Computed values

## stishovite (SiO2) (P42/mnm), (100) surface, 6.3 Å film
DFT (PBE) results
VBM depth below vacuum: 8.73 eV
measured: SiO2 (amorphous): ionisation energy 9.4 eV

## ordered InSe0.5S0.5 (P3m1), two-dimensional crystal, 2-layer slab
PBE+D3(BJ) results
VBM depth below vacuum: 5.75 eV

## GeSb2SeTe3, two-dimensional crystal
DFT (PBEsol) results
remark: doubtful
VBM depth below vacuum: 4.40 eV

## hafnium(IV) oxide (P42/nmc), (100) slab, 3.6 Å thin film
DFT (PBEsol) results
VBM depth below vacuum: 6.10 eV

## NaBiSeTe (R3m), (11-20) surface, 8.7 Å film
DFT (PBE) results
VBM depth below vacuum: 4.88 eV

## GeO2 (P43212), (001) surface, 5.5 Å film
HSE06@PBE results
VBM depth below vacuum: 9.53 eV

## BiPO4 (Cmcm), (001) surface, 10.8 Å film
DFT-LDA results
VBM depth below vacuum: 7.51 eV

## 3C-carborundum, (110) slab, H-capped slab of thickness 7.7 Å
r2SCAN+D3(BJ) results
VBM depth below vacuum: 5.33 eV